Calculated properties

According to scalar-relativistic LDA, a neutral Zr atom interacting with a neutral Rh atom in vacuum (CM-frame energies, classical scattering off the repulsive wall of the lowest electronic state found) (remark: not checked against measurements) has a momentum-transport cross section for collisions at 100 eV of 4.36 Å², a momentum-transport cross section for collisions at 300 eV of 2.96 Å², a momentum-transport cross section for collisions at 1000 eV of 1.75 Å² and a momentum-transport cross section for collisions at 3000 eV of 0.926 Å². According to HSE, one H atom captured by and sitting in an O vacancy of amorphous In2O3 (3-site average, 4 In around the site) (remark: a learned potential made the glass; not checked against measurements; leaves out levels buried in the valence band; some of its traps are shallow in r2SCAN, and may ionise in a larger cell) has an occupied Kohn–Sham defect level relative to the CBM, q = -1 of -0.39 eV. According to PBEsol (partly with r2SCAN force constants) + T-matrix and Boltzmann transport, a Be_{C} center in zinc-blende silicon carbide (defect conc. 1E20/cm³, zero charge, 2 unpaired e⁻) (remark: the same calculation in r2SCAN missed its lab check; leaves out scattering by the defect's spin or reorientation; from a small supercell, whose images affect the defect strongly) has an average mass-only phonon-defect scattering rate at 2 THz of 0.00084 ns⁻¹, an average mass-only phonon-defect scattering rate at 3 THz of 0.0044 ns⁻¹, an average mass-only phonon-defect scattering rate at 4 THz of 0.015 ns⁻¹, an average mass-only phonon-defect scattering rate at 6 THz of 0.084 ns⁻¹, an average mass-only phonon-defect scattering rate at 8 THz of 0.38 ns⁻¹ and an average mass-only phonon-defect scattering rate at 12 THz of 0.41 ns⁻¹. At the r2SCAN-D4//ωB97X-D3(BJ) level, the gas-phase dissociative ionization e⁻ + TeH(SiMe3) → TeH + SiMe3⁺ + 2 e⁻ (remark: not checked against measurements) shows a 0 K thermochemical limit for the reaction of 9.08 eV. According to rev-vdW-DF2, the reaction CH3N(C)CH2* → CH3N(C)CH* + H* on W(110) has a transition-state C–H bond length for the bond being broken of 1.53 Å, an abs(ν_imag) at the TS, rigid slab of 1014 cm^-1, a net adsorbate charge at the transition state from Bader analysis of -1.39 e and a zero-point energy contribution to the forward activation barrier of -0.15 eV. According to r2SCAN+rVV10//rev-vdW-DF2, the reaction TiCpCl2* + AlH(CH3)2Cl* → TiHCpCl2* + Al(CH3)2Cl* on Al-terminated γ-TiAl(110) (remark: this method puts whole depositions too far uphill; the energy of spin polarization is rev-vdW-DF2's; a bond is so stretched that an adsorbate may be little more than its pieces; the slab's lower magnetic state isn't used) has a reaction energy for separately adsorbed reactants and products of -0.19 eV. At the rev-vdW-DF2 level, anti-aligned bilayer PtSe2 under interlayer sliding (initial stacking AbC AcB, final stacking AbC BaC) (anion sites in capitals, lowest plane first, at a biaxial strain of -2%) (remark: the same calculation in r2SCAN+rVV10 missed its lab check; sensitive to the choice of valence shells) shows a shear DW width (FK model) of 2.73 nm. According to ωB97M-V//ωB97X-D3(BJ), gaseous MnCp(NH2)⁻ (quintet, anion of: amido(cyclopentadienyl)manganese) has a spin-state electronic energy gap (septet minus quintet) of 0.48 eV. At the transition-state theory on r2SCAN+rVV10 level, the reaction O-H* + CoCp2 → O-Co(C5H5)* + CpH (CoCp2 = bis(cyclopentadienyl)cobalt) at a full inhibitor layer of acetic acid (bound by AcOH + OH* → C2H3O2* + H2O; 3.4 per nm²) on a-SiO2 with a surface OH coverage of 4.1 per nm² (supercell area 1.45 nm², p_gas = 10 Pa) (remark: not checked against measurements; an unconfirmed saddle; one patch of a glass that a learned potential made; the slab has a lower form; with estimated vibrations) shows a log10 of the net turnover frequency in s⁻¹ at 150 °C, neglecting competing reactions of -13.0, a log10 of the net turnover frequency in s⁻¹ at 250 °C, neglecting competing reactions of -10.8 and a log10 of the net turnover frequency in s⁻¹ at 350 °C, neglecting competing reactions of -9.2. At the PBE0-D3(BJ)//ωB97X-D3(BJ) level, gaseous SnMe3(SiH3) (name: trimethyl(silyl)tin) (remark: not checked against measurements) shows a first vertical ionization energy of 9.03 eV and an adiabatic ionization potential of 8.19 eV. According to r2SCAN-D4/SMD//B3LYP-D4 with no outer waters, the aqueous equilibrium [Ga(H2O)6]³⁺ + C10H12N2O8⁴⁻ ⇌ [Ga(C10H12N2O8)]⁻ + 6 H2O (ligand, in any protonation state: ethylenediaminetetraacetate) (remark: the same calculation in ωB97M-V/SMD missed its lab check; the method's mean absolute error on like measurements is 8.8 log units) has a log10 of the complex formation constant at 25 °C of 69.8. At the rev-vdW-DF2 level, the reaction CH3CH2C(O)CHCHCHCH* → CH3CHC(O)CHCHCHCH* + H* on Rh(111) (remark: not checked against measurements) shows a reaction energy for separately adsorbed reactants and products of -0.42 eV. According to GGA-PBEsol, Ag-for-Mo substitution at the (112)[1-10] symmetric tilt grain boundary in MoSi2 with the C11b structure (A = 0.82 nm² per solute) (remark: not checked against measurements) has an E_seg at the most stable segregation site, relative to a substitutional site in bulk MoSi2 (negative if bound) of -0.78 eV. According to BEEF-vdW on rescaled rev-vdW-DF2 geometries, Al/Ni-terminated NiAl(110) with one Ni atom 2.1 Å below the surface replaced by H (H sits at the side of the vacancy, whose formation is included) (remark: the same calculation in rev-vdW-DF2 missed its lab check on pure metals) has a substitution energy (H taken from gaseous ½ H2, Ni returned to ferromagnetic solid Ni) of 1.66 eV and a segregation energy ΔE_seg referenced to a like site 4.2 Å beneath the surface (negative values favour this site) of -0.06 eV. At the r2SCAN+rVV10 level, HfCl4 adsorbed on bare Cu(111) (coverage 1.14 per nm², intact) shows a surface deformation energy of 0.15 eV, an E_def(adsorbate) of 2.48 eV, an interaction energy between the distorted adsorbate and distorted surface of -3.86 eV, a dispersion component of the adsorption energy from the nonlocal correlation functional of -0.69 eV, a zero-point energy change upon adsorption (ΔZPE) of 0.00 eV and a highest harmonic vibrational frequency of the adsorbate of 359 cm^-1. At the ωB97X-D3(BJ) level, the product complex of the gas-phase abstraction Ni(acac)2 + OH → Ni(CH3C(O)CHC(CH2)O)(acac) + H2O (quartet; acac: acetylacetonate) shows a C-H bond length (bond that breaks during the reaction) of 4.13 Å, a MBO(C–H) for the bond broken during the reaction of 0.00, a d(O–H) for the bond formed by the reaction of 0.97 Å and a bond order (Mayer) of the O–H bond formed on going from reactants to products of 0.96. At the DD-RSH-CAM level, an Y_{In} center in ZnInGaO4 (indium gallium zinc oxide) (R3m) (remark: not converged with the cell's size; the carriers may be the host's own; a charge may not be stable; the host's gap may be too wide) shows a trap level E_t − E_v (+2/+1) of 0.85 eV, a trap depth E_c − E_t (+2/+1) of 3.62 eV, a trap level E_t − E_v (+1/0) of 1.10 eV and a trap depth E_c − E_t (+1/0) of 3.36 eV. At the HSE06 (relaxed in HSE06) level, N occupying the oxygen site in amorphous 2:1:2 In-Ga-Zn oxide (at the oxygen site bound to gallium at 1.82 and 1.85 Å and to zinc at 1.98 Å before defect formation) (remark: a learned potential made the glass; not checked against measurements, and a related check on crystals missed; the RPA puts such levels lower in energy; one site in one model) shows a trap depth E_c − E_t (+1/-1) of 0.68 eV. At the r2SCAN + transition-state theory with a kT/h prefactor level, a regular Si-N bond near the interface of Si3N4 on Si(001) (0.5 Å into the Si from interface 1, total charge 0, reaction: Si-N + H2O → Si-OH + H-N) (remark: one path at one site in one model; not checked against measurements) shows a log10(k_reverse [s⁻¹]) at 125 °C, incl. ZPE of 4.7 and a log10(k_reverse [s⁻¹]) at 400 °C, incl. ZPE of 8.3. At the PBE0-D3(BJ)//ωB97X-D3(BJ) level, gaseous LuCl (name: lutetium monochloride) (remark: not checked against measurements) shows a first vertical ionization energy of 7.03 eV and an adiabatic ionization potential of 6.96 eV. At the ωB97M-V/C-PCM//B3LYP-D4 level, HF2⁻-induced splitting of Y(OH)F(H2O)-OY(OH)2(H2O) (Y2O3 model cluster) at its Y–O bond under aqueous conditions (+3 explicit H₂O, c(etchant) = 1 mol/L, metal first coordinates the entering group, alternative to the most favorable path found) (remark: this method missed its lab check; the metal has fewer neighbors than in many solids, so may react far more easily than its film; the metal may hold too few waters; ωB97M-V's barriers on metals are below measured ones; forms with a further bridge, which can be much lower, were left out) shows a Gibbs energy of activation at 25 °C taken as the largest increase from the reactants or any preceding minimum of 70.0 kJ mol⁻¹. According to GGA-PBEsol, the band of the Si-Si stretch of SiH2 bonded to two Si (mixed with the motion of the slab's own bonds; the lower in wavenumber of 2 such; one mode per cell) at the reacting site after the step SiH2(g) → SiH2* (at the two atoms of one dimer (bare Si and bare Si)) on bare Si(001)-2×1 (computational cell 2.4 nm² in area) (remark: the product may have lower forms; less sure, as it couples to atoms that were held) has a band position (harmonic approximation) of 412 cm^-1. At the PBE0-D3(BJ) level, the gas-phase reaction HfCl4(py) → HfCl4 + pyridine (py: pyridine) (remark: not checked against measurements) shows a reaction enthalpy for bond cleavage at 298 K of 93.2 kJ mol⁻¹ and a reaction entropy ΔS_r (298 K, 1 bar) of 153 J/(mol K). At the r2SCAN+rVV10 level, wurtzite GaN containing 33.3 at.% lutetium relative to total cations (zero external stress, random alloy modelled by one Ga32Lu16N48 SQS, no domain walls) (remark: not checked against measurements) shows a stiffness matrix element C11 of 261 GPa, a stiffness matrix element C12 of 135 GPa, a stiffness matrix element C13 of 122 GPa, a stiffness matrix element C33 of 225 GPa and a stiffness matrix element C44 of 71 GPa.